Calculated properties

## Al2GaP2As (P3m1), substitutional mercury on the aluminum site (Hg_{Al}) (next to 3 As and 1 P), 1 of 8 replaced
HSE06 results
remark: doubtful
total magnetization of the cell: 0.000 μ_B
largest local magnetic moment (spin contribution): 0.000 μ_B